Computed values

compound & space group & method & mixing energy relative to NaSbO$_{3}$ and KSbO$_{3}$ in the R$\bar{3}$ structure [meV per atom] \\
\hline
KNaO$_{6}$Sb$_{2}$ & R3 & DFT (r2SCAN) & 21.12 \\